Calculated properties

fluorine substituting for oxygen in amorphous InGaZnO₄, first shell of the O site before the defect is introduced: Ga at 1.84 Å, Zn at 1.96 Å, In at 2.19 Å / DFT (r2SCAN) (remark: a learned potential made the glass; not checked against measurements; one site in one model; in a larger cell the conduction band may take its electrons) / E_CBM - E(+/−) -1.37 eV